Task: estimate the HSE06-D3(BJ) on r2SCAN+rVV10 geometries result for an antiparallel bilayer of MgBr2 on SnSe2 halfway between AbC AcB and AbC BaC stacking (sites labeled bottom to top, uppercase for anions and lowercase for cations, strained to the same lattice parameter) (remark: not checked against measurements; sensitive to the layer spacing, which this method didn't relax).
Answer: stacking energy ΔE_stack relative to the AbC AcB registry 18.09 meV per unit cell

Q: What does rev-vdW-DF2 give for monolayer SnSSe on monolayer ZrS2, S-Sn-Se from the bottom, in the stacking halfway between AbC AcB and AbC BaC (sites labeled bottom to top, uppercase for anions and lowercase for cations, strained to the same lattice parameter) (remark: not checked against measurements; sensitive to the choice of valence shells)?
A: The stacking energy ΔE_stack relative to the AbC AcB registry is 19.80 meV per unit cell and the distance from the top atomic plane of the lower layer to the bottom atomic plane of the upper layer is 3.060 Å.

Task: estimate the r2SCAN+rVV10 result for the SnSSe/SnSe2 heterobilayer, SnSSe top layer (S-Sn-Se from below) offset by 1/6 of the cell's long diagonal from AbC CbA stacking (strain-matched to a common lattice, stacking letters run upward with anion sites capitalized, AbC AcB falls at 1/3) (remark: not checked against measurements).
Answer: stacking energy ΔE_stack relative to the AbC AcB registry 54.08 meV per unit cell, distance from the top atomic plane of the lower layer to the bottom atomic plane of the upper layer 3.524 Å and ΔV (top vacuum − bottom vacuum) 292.4 mV

Task: estimate the HSE06-D3(BJ) on r2SCAN+rVV10 geometries result for PtSSe (Se/Pt/S, bottom to top) atop monolayer HfS2, AbC BaC stacking (sites labeled bottom to top, uppercase for anions and lowercase for cations, strained to the same lattice parameter) (remark: not checked against measurements; sensitive to the layer spacing, which this method didn't relax).
Answer: stacking energy ΔE_stack relative to the AbC AcB registry 20.23 meV per unit cell

Task: estimate the r2SCAN+rVV10 result for a bilayer of BiTeCl (Te-Bi-Cl from the bottom) with its upper layer shifted 5/12 of the cell's long diagonal from AbC CbA stacking (sites lettered from the bottom, anions in capitals, AbC AcB is at 1/3) (remark: not checked against measurements).
Answer: stacking energy ΔE_stack relative to the AbC AcB registry 10.30 meV per unit cell, distance from the top atomic plane of the lower layer to the bottom atomic plane of the upper layer 3.171 Å and ΔV (top vacuum − bottom vacuum) -1926.6 mV

Task: estimate the DFT-LDA result for an antiparallel bilayer of CdI2-type ZnCl2 on HfS2 in AbC CbA stacking (sites labeled bottom to top, uppercase for anions and lowercase for cations, strained to the same lattice parameter) (remark: not checked against measurements).
Answer: stacking energy ΔE_stack relative to the AbC AcB registry 48.51 meV per unit cell, distance from the top atomic plane of the lower layer to the bottom atomic plane of the upper layer 3.494 Å and ΔV (top vacuum − bottom vacuum) 127.6 mV

Q: What does optB86b-vdW give for an antiparallel bilayer of MgCl2 on HfS2 with AbC CbA stacking (sites labeled bottom to top, uppercase for anions and lowercase for cations, strained to the same lattice parameter) (remark: not checked against measurements)?
A: The stacking energy ΔE_stack relative to the AbC AcB registry is 56.79 meV per unit cell, the distance from the top atomic plane of the lower layer to the bottom atomic plane of the upper layer is 3.584 Å and the ΔV (top vacuum − bottom vacuum) is 102.6 mV.

Q: What does r2SCAN+rVV10 give for the PtSSe/PtSe2 heterobilayer, PtSSe top layer (S-Pt-Se from below) offset by 5/12 of the cell's long diagonal from AbC CbA stacking (strain-matched to a common lattice, stacking letters run upward with anion sites capitalized, AbC AcB falls at 1/3) (remark: not checked against measurements)?
A: The stacking energy ΔE_stack relative to the AbC AcB registry is 12.95 meV per unit cell, the distance from the top atomic plane of the lower layer to the bottom atomic plane of the upper layer is 2.995 Å and the ΔV (top vacuum − bottom vacuum) is 587.7 mV.

Task: estimate the HSE06-D3(BJ) on r2SCAN+rVV10 geometries result for ZrSSe (Se/Zr/S, bottom to top) atop monolayer HfSe2, AbC BaC stacking (sites labeled bottom to top, uppercase for anions and lowercase for cations, strained to the same lattice parameter) (remark: not checked against measurements; sensitive to the layer spacing, which this method didn't relax).
Answer: stacking energy ΔE_stack relative to the AbC AcB registry -1.26 meV per unit cell

Q: What does rev-vdW-DF2 give for a bilayer of ZrSSe (S-Zr-Se from the bottom) on ZrSe2 in AbC CbA stacking (sites lettered from the bottom, anions in capitals, strained to a common lattice) (remark: not checked against measurements; sensitive to the choice of valence shells)?
A: The stacking energy ΔE_stack relative to the AbC AcB registry is 62.41 meV per unit cell and the distance from the top atomic plane of the lower layer to the bottom atomic plane of the upper layer is 3.506 Å.

Q: What does DFT-LDA give for a bilayer of HfSSe (S-Hf-Se from the bottom) on ZrS2 in AbC BaC stacking (sites lettered from the bottom, anions in capitals, strained to a common lattice) (remark: not checked against measurements)?
A: The stacking energy ΔE_stack relative to the AbC AcB registry is 2.03 meV per unit cell, the distance from the top atomic plane of the lower layer to the bottom atomic plane of the upper layer is 2.883 Å, the ΔV (top vacuum − bottom vacuum) is -61.7 mV, the rigid-layer shear mode frequency is 13.6 cm-1 and the interlayer breathing frequency ωLB in the rigid-layer model is 36.1 cm-1.

Task: estimate the HSE06-D3(BJ) on r2SCAN+rVV10 geometries result for monolayer PtSSe on monolayer PtS2, Se-Pt-S from the bottom, in the stacking halfway between AbC AcB and AbC BaC (sites labeled bottom to top, uppercase for anions and lowercase for cations, strained to the same lattice parameter) (remark: not checked against measurements; sensitive to the layer spacing, which this method didn't relax).
Answer: stacking energy ΔE_stack relative to the AbC AcB registry 46.44 meV per unit cell

Q: What does optB86b-vdW give for ZrSSe (S/Zr/Se, bottom to top) atop monolayer SnSe2, AbC BaC stacking (sites labeled bottom to top, uppercase for anions and lowercase for cations, strained to the same lattice parameter) (remark: not checked against measurements; sensitive to the choice of valence shells)?
A: The stacking energy ΔE_stack relative to the AbC AcB registry is -13.07 meV per unit cell and the distance from the top atomic plane of the lower layer to the bottom atomic plane of the upper layer is 2.995 Å.